We ran DFT (r2SCAN) on migration of Ti along a Σ3 [1-10](111) symmetric tilt grain boundary in fcc-Rh (remark: this method missed its lab check) and found that its segregation energy, E_seg, with respect to the most stable bulk site in Rh (negative for attraction) is -0.10 eV.